DFT results

HSE06 on r2SCAN geometries predicts that a Ga atom (bonded to 6 O; 3.31 Å from the defect) at interstitial H (charge -1; as H on metal; nearest metals Ga at 1.5 Å, Ga at 2.4 Å, Ga at 2.8 Å, Ga at 3.1 Å and Ga at 3.3 Å) in amorphous indium gallium zinc oxide with an atomic ratio of In:Ga:Zn = 2:3:1 (remark: such values missed their lab check; a learned potential made the glass; usually not the lowest form at this charge; includes a lasting rearrangement of the glass) has a gallium-71 quadrupolar coupling C_Q of -13.4 MHz. HSE06 on r2SCAN geometries gives a Ga atom (bonded to 4 O; 3.82 Å from the defect) at an O vacancy (charge 0; the missing O was bonded to 2 Ga and 1 Zn; nearest metals Zn at 1.3 Å, Ga at 1.6 Å, Ga at 2.8 Å, Ga at 3.2 Å and Ga at 3.5 Å) in a-Ga-Zn-O (cation ratio Ga:Zn = 2:1) (remark: such values missed their lab check; a learned potential made the glass; includes a lasting rearrangement of the glass) a gallium-71 quadrupolar coupling C_Q of -13.2 MHz. r2SCAN meta-GGA predicts that a Ga atom (bonded to 4 O; 3.24 Å from the defect) at interstitial H (charge -1; as a hydroxyl; nearest metals Zn at 2.4 Å, Zn at 2.4 Å, Zn at 2.5 Å, Zn at 2.8 Å and In at 2.9 Å) in amorphous indium gallium zinc oxide with an atomic ratio of In:Ga:Zn = 1:1:2 (remark: such values missed their lab check; a learned potential made the glass; it may ionize in a larger cell; metals trap two of the electrons, and in HSE06 such forms are almost never as stable as charge +1; includes a lasting rearrangement of the glass) has a gallium-71 quadrupolar coupling C_Q of 9.3 MHz and an electric-field-gradient (EFG) asymmetry η of 0.66. r2SCAN meta-GGA predicts that a Ga atom (bonded to 4 O and 1 H; to 4 O without the defect; 2.09 Å from the defect) at interstitial H (charge -1; as H on metal; nearest metals In at 1.8 Å, Ga at 2.1 Å, In at 2.7 Å, In at 2.9 Å and In at 3.3 Å) in a-In-Ga-O (cation ratio In:Ga = 3:1) (remark: such values missed their lab check; a learned potential made the glass; usually not the lowest form at this charge) has a gallium-71 quadrupolar coupling C_Q of 16.1 MHz and an electric-field-gradient (EFG) asymmetry η of 0.38. r2SCAN meta-GGA gives a Ga atom (bonded to 4 O at 1.80 to 1.86 Å) in amorphous indium gallium zinc oxide with an atomic ratio of In:Ga:Zn = 1:2:1 (defect-free, quenched sample 8) (remark: such values missed their lab check; a learned potential made the glass) a gallium-71 quadrupolar coupling C_Q of -14.2 MHz and an electric-field-gradient (EFG) asymmetry η of 0.49. r2SCAN meta-GGA gives a Ga atom (bonded to 4 O; 3.70 Å from the defect) at an O vacancy holding one H (charge -1; as H on metal; the missing O was bonded to 2 Ga and 1 Zn; nearest metals Ga at 1.4 Å, Ga at 1.8 Å, Zn at 2.8 Å, Ga at 3.2 Å and Ga at 3.3 Å) in a-Ga-Zn-O (cation ratio Ga:Zn = 5:1) (remark: such values missed their lab check; a learned potential made the glass; metals trap two of the electrons) a gallium-71 quadrupolar coupling C_Q of 24.9 MHz and an electric-field-gradient (EFG) asymmetry η of 0.46. LAK on r2SCAN geometries predicts that a Ga atom (bonded to 4 O; 3.85 Å from the defect) at interstitial H (charge -1; as a hydroxyl; nearest metals Zn at 2.2 Å, Ga at 2.5 Å, Zn at 2.5 Å, Zn at 2.7 Å and Ga at 3.0 Å) in a-Ga-Zn-O (cation ratio Ga:Zn = 1:1) (remark: such values missed their lab check; a learned potential made the glass; metals trap two of the electrons) has a gallium-71 quadrupolar coupling C_Q of -14.2 MHz. r2SCAN meta-GGA gives a Ga atom (bonded to 4 O; 3.38 Å from the defect) at an O vacancy (charge +2; the missing O was bonded to 1 In and 2 Ga; nearest metals Ga at 2.1 Å, Ga at 2.4 Å, Ga at 2.8 Å, In at 3.2 Å and Ga at 3.4 Å) in a-In-Ga-O (cation ratio In:Ga = 1:2) (remark: such values missed their lab check; a learned potential made the glass; includes a lasting rearrangement of the glass) a gallium-71 quadrupolar coupling C_Q of 19.1 MHz and an electric-field-gradient (EFG) asymmetry η of 0.74.